Simulation summary

Calculations on a C atom (in C8H19HfN2; bonded to H, N, C and Hf) of the adsorbed product of the step O-Hf(NEt2)3* → O-Hf(NEt2)(NEtCHMe)* + HNEt2 (earlier: Hf(NEt2)4 binds at O-H and loses NEt2 as HNEt2) on SiO₂(101) (α-cristobalite, single SiOH: 4.9 nm⁻²) (coverage = 0.61/nm2) with r2SCAN ΔSCF on r2SCAN+rVV10 geometries (remark: not checked against measurements; the product may have lower forms) yield a core-level C 1s binding-energy shift (relative to C bonded to 2 H, N and C in gaseous Hf(NEt2)4) of -1.83 eV, an initial-state part of the C 1s shift (relative to C bonded to 2 H, N and C in gaseous Hf(NEt2)4) of -0.83 eV and a final-state (screening) part of the C 1s shift (relative to C bonded to 2 H, N and C in gaseous Hf(NEt2)4) of -1.00 eV.